In2Cd2Ag2TeSe5 in P1 was studied in PBEsol, where its Voigt–Reuss–Hill shear modulus equals 14.13 GPa, its Young's modulus (Voigt–Reuss–Hill average) equals 38.79 GPa, its isotropic Poisson ratio (VRH) equals 0.372, its speed of sound (longitudinal, polycrystalline) equals 3.464 km/s, its polycrystalline shear wave velocity equals 1.563 km/s and its Debye characteristic temperature from elastic data equals 171.8 K.
In5CoY in P4/mmm was studied in r²SCAN, where its DOS near E_F (about ±0.2 eV) equals 0.329 states/eV per atom.
Within r²SCAN, dimanganese arsenide in P4/nmm is found to have a magnetization M of 2.5 μB/atom.
manganese hexafluorotitanate in Fm-3m (+2% uniaxial strain along [111], other dimensions held) was studied in HSE06, where its min. optical phonon freq. at Γ (imag. as negative) equals 43.96 cm-1.
CsRb2NbSe3Te in Cm was studied in MACE-MPA-0 (machine-learned potential), where its formation energy per atom equals -1.1 eV atom⁻¹.
Ti2Pt2Ni2InAl in P-4m2 was studied in r²SCAN, where its DOS near E_F (about ±0.2 eV) equals 0.754 states/eV per atom.
Within LDA, W2TaB2 in P4/mbm is found to have a formation energy per atom of -0.4 eV atom⁻¹.
Within HSE06, Sr2MgAu in Amm2 (remark: doubtful: it includes the strain energy of another functional's geometry) is found to have a formation energy per atom of -0.4 eV atom⁻¹.